Calculations on a P substitutional on O (PO) in α-Ga<sub>2</sub>O<sub>3</sub> (R-3c) with G0W0@r2SCAN + r2SCAN relaxation energies (remark: an unsure finite-size correction; a charge may not be stable; the host's gap may be too narrow; not converged with the cell's size; not checked against measurements) yield a transition level (5+/4+) above E<sub>v</sub> of 2.63 eV and a transition level (4+/3+) above E<sub>v</sub> of 2.69 eV.
Calculations on an Ag substitutional on In (AgIn) in zinc indium gallium oxide (ZnInGaO<sub>4</sub>) (R3m) with hybrid DFT (HSE06) (remark: less sure for a partly filled d or f shell; the host's gap may be too narrow) yield a donor level (+/0) above E<sub>v</sub> of 0.78 eV, a donor level (+/0) below E<sub>c</sub> of 2.26 eV, an acceptor level (0/-) above E<sub>v</sub> of 1.79 eV, an acceptor level (0/-) below E<sub>c</sub> of 1.24 eV, a double acceptor level (-/2-) above E<sub>v</sub> of 2.71 eV and a double acceptor level (-/2-) below E<sub>c</sub> of 0.33 eV.
With DD-r2SCAN, we obtain for the O–Al complex (O<sub>i</sub>–Al<sub>Si</sub>) in beta-Si<sub>3</sub>N<sub>4</sub> (lowest-energy configuration for each charge state) (remark: not checked against measurements) a donor level (+/0) above E<sub>v</sub> of 0.60 eV, a pressure coefficient of the energy separation from the VBM up to the (+1/0) level of -4 meV/GPa and a pressure coefficient of E<sub>C</sub> − ε(+1/0) of 19 meV/GPa.
Calculations on an interstitial Ir atom (Ir<sub>i</sub>) in alpha-quartz SiO<sub>2</sub> (net magnetization 0 μB (q = -1), 1 μB (q = -2), metastable geometry for q = -2) with DFT (r2SCAN) (remark: one charge would lose its carrier to a band; this method missed its lab check) yield a double acceptor level (-/2-) above E<sub>v</sub> of 6.88 eV and a double acceptor level (-/2-) below E<sub>c</sub> of -0.27 eV.
Calculations on interstitial Au in ZrO2 (Pca21) with DD-RSH-CAM (remark: a lower state may be missing; spin-orbit coupling matters here, and is left out; the carriers may be the host's own; less sure for a partly filled d or f shell; a charge may not be stable; this method missed its lab check) yield a transition level (4+/3+) above E<sub>v</sub> of 1.12 eV, a transition level (4+/3+) below E<sub>c</sub> of 5.34 eV, a triple donor level (3+/2+) above E<sub>v</sub> of 2.39 eV, a triple donor level (3+/2+) below E<sub>c</sub> of 4.08 eV, a double donor level (2+/+) above E<sub>v</sub> of 2.52 eV and a double donor level (2+/+) below E<sub>c</sub> of 3.95 eV.
With dielectric-dependent range-separated hybrid r2SCAN, we obtain for Cr_Hf in free-standing monolayer 1T-HfS<sub>2</sub> (remark: depends on the cell's size; the defect holds the carrier little better than the perfect sheet does; such values missed their lab check) a double donor level (2+/+) above E<sub>v</sub> of -0.07 eV, a double donor level (2+/+) below E<sub>c</sub> of 3.12 eV and a (+2/+1) transition level referenced to vacuum of -7.56 eV.
Calculations on an interstitial As atom (As<sub>i</sub>) in cubic SrTiO<sub>3</sub> (Pm-3m) with r2SCAN with HSE06 band edges (remark: a lower state may be missing; the host's gap is unsure) yield a transition level (3+/-) above E<sub>v</sub> of 2.98 eV and a transition level (3+/-) below E<sub>c</sub> of 0.35 eV.
With hybrid DFT (HSE06), we obtain for S on Ga's site in free-standing monolayer GaS (remark: such values missed their lab check) a double acceptor level (-/2-) above E<sub>v</sub> of 3.33 eV, a double acceptor level (-/2-) below E<sub>c</sub> of -0.09 eV and a (-1/-2) transition level referenced to vacuum of -3.45 eV.